First-principles data

Task: estimate the r2SCAN meta-GGA result for TlCoCrSe3 (space group P2_1/m).
Answer: m*_DOS (electrons) 3.5 m_e, CB effective density of states at room temperature 1.6e+20 cm⁻³, energy distance to the next-lowest conduction band with the same spin orientation 0.00 eV, hole mass 0.80 m_e, valence band DOS mass 1.6 m_e and valence band effective density of states Nv at room temperature 4.9e+19 cm⁻³